Compound & Space group & Case & Theory & Remark & Result \\
\hline
8-formula-unit BaTiO$_{3}$ perovskite supercell with 1 Na substituted for Ba and 1 Ta for Ti & - & one fully relaxed SQS supercell, Cm symmetry, a$_{pc}$ ≤ b$_{pc}$ ≤ c$_{pc}$ & GGA-PBEsol & not checked against measurements; includes local shifts around the defects & mean Ti polar displacement ⟨u$_{a}$⟩ 0.100 angstrom; average polar shift of Ti in the b direction 0.100 angstrom; c component of the average Ti polar displacement 0.099 angstrom \\
GaAs & F$\bar{4}$3m & Ni interstitial at the Ga-core 90° Shockley partial dislocation, Burgers vector 1/6⟨112⟩, line along ⟨110⟩, glide plane (111), core structure: glide set, with the double-period reconstruction, one defect per 16.0 Å of line & HSE06 on r²SCAN geometries & not checked against measurements & thermodynamically stable defect charge state at the core, midgap Fermi level 1 e; most stable charge state in the bulk with the Fermi level at mid-gap 0.00 e; (+1/0) transition level above the bulk valence band maximum for the defect in bulk material 0.60 eV \\
pristine Pt(111) & - & ordered monolayer of the sulfonic acid C8H18O3S (R-SO3H → RSO3* + ½ H2, R = octyl) & BEEF-vdW on rev-vdW-DF2 geometries & not checked against measurements; a small difference, which magnifies errors; at one density or more, includes a rearrangement of the surface & ΔE$_{rxn}$ per additional molecule for a coverage change from 3.75 to 4.28 nm⁻² (exothermic if negative) -0.7 eV; ΔE$_{rxn}$ per additional molecule for a coverage change from 4.28 to 5.00 nm⁻² (exothermic if negative) 1.0 eV \\
Ta/Li co-substituted anatase TiO$_{2}$ with 3 Ta and 1 Li on the Ti sublattice per 16 f.u. & - & stress-free orthorhombic cell (Pmm2), most stable ordering examined & r²SCAN+rVV10 & not checked against measurements & min(a, b, c) 3.796 angstrom; second-longest unit-cell edge 3.823 angstrom; longest cell parameter 9.577 angstrom; V$_{f}$.u. 34.74 Å^3; largest displacement magnitude u$_{max}$ from ideal positions 0.25 angstrom \\
a-Ga-Zn-O (cation ratio Ga:Zn = 2:1) & - & Zn atom (bonded to 4 O; 3.98 Å from the defect) at interstitial H (charge +1; as a hydroxyl; nearest metals Ga at 2.3 Å, Ga at 2.6 Å, Ga at 2.7 Å, Ga at 3.1 Å and Ga at 3.3 Å) & HSE06 on r²SCAN geometries & such values missed their lab check; a learned potential made the glass; includes a lasting rearrangement of the glass; the sign means little, as η is near 1 & zinc-67 quadrupolar coupling C_Q -14.0 MHz \\
Ge & - & Pt$_{Ge}$, at the measured lattice, charge +1, spin 1/2, about C3v symmetry, nucleus: Ge with 4 Ge at 2.44 to 2.46 Å, 4.05 Å from the atom with the most spin, mean of 3 alike & r²SCAN on HSE06 geometries & sensitive to the k-mesh & site spin magnetisation (Voronoi-cell integration) 0.036 electrons \\
amorphous Ga2O3 & - & Ga atom (bonded to 4 O; 3.90 Å from the defect) at an O vacancy with one H 2.6 Å away (charge -1; as H on metal; the missing O was bonded to 4 Ga; the metals nearest to the vacant site are Ga at 1.5 Å, Ga at 1.8 Å, Ga at 2.3 Å, Ga at 2.3 Å and Ga at 3.3 Å) & r²SCAN & such values missed their lab check; a learned potential made the glass; metals trap two of the electrons & ⁷¹Ga quadrupole coupling constant (C_Q) -20.2 MHz; quadrupolar asymmetry 0.11 \\
the aqueous cleavage of the Si-Si bond of Si(SiH3)2(OH)-SiH3 (a cluster model of silicon) by OH⁻ & - & 4 further explicit waters, etchant at 1 mol/L, associative path & ωB97M-V/C-PCM//B3LYP-D4 & this method missed its lab check; the change with temperature is unreliable & log10 of the pseudo-first-order Eyring rate constant per bond in s⁻¹ at 80 °C and 1 mol/L etchant 6.2 \\
NH$_{2}$/H-terminated AlN(10$\bar{1}$0) (one NH$_{2}$ on each top-layer Al, one H on each top-layer N) & - & surface N atom (bonded to 2 H and Al, and to Al of the adsorbate; donating 2 H bonds to N; 0.2 Å above the adsorbate-free surface's top heavy atom) beside intact adsorbed AlMe2Cl, surface concentration Γ = 1.08 nm⁻² & r²SCAN on r²SCAN+rVV10 geometries & - & Bader charge on N in the ground state -1.74 e; net Bader charge of the core-ionized nitrogen atom, core-hole charge included -1.52 e \\
α-PdCl$_{2}$ (110) surface & - & ligand transfer Cl* + Hacac → acac* + HCl, which hands acac to a top Pd atom (originally bonded to 4 Cl), lateral cell area of 1.55 nm² & HSE06-D3(BJ)//r²SCAN+rVV10 & not checked against measurements; the product has a lower form & energy of the separated products relative to the separated reactants 2.19 eV; product desorption energy 0.03 eV \\
reaction Ru(C6H6)(chd)* → Ru(cyclo[CH2CHCHCHCHCH])(C6H6)* + H* on Ru(10-15) precovered with 5.9 CO per nm² & - & 1.69 nm² cell, chd: 1,3-cyclohexadiene & r²SCAN+rVV10//rev-vdW-DF2 & the same calculation in rev-vdW-DF2 missed its lab check on clean surfaces' barriers; the clean surface's value is doubtful & transition-state energy relative to that on the clean surface, both referenced to the gas phase 0.22 eV \\
non-crystalline InGaZnO$_{4}$ & - & H atom (neighbours Zn at 1.53 Å (which has 2 O); nearest O at 2.53 and 2.85 Å) at an O vacancy holding one H (charge 0; as H on metal; the missing O was bonded to 1 Ga and 2 Zn; nearest metals Zn at 1.8 Å, Ga at 1.9 Å, Zn at 2.0 Å, Zn at 2.7 Å and Zn at 3.3 Å) & LAK on r²SCAN geometries & not checked against measurements; a learned potential made the glass; it may ionize in a larger cell; this form is never the stable one in HSE06 & ¹H Fermi contact hyperfine coupling 147 MHz; principal ¹H hyperfine coupling constant of least magnitude 144 MHz; intermediate-magnitude principal value of the ¹H hyperfine tensor 145 MHz; ¹H hyperfine coupling tensor principal component (largest in magnitude) 151 MHz \\